Simulation summary

* hafnium diphosphide [Pnma, #62]: optB88-vdW//rev-vdW-DF2 (remark: not checked against measurements) E_form (from solid Hf and black phosphorus) -0.94 eV/atom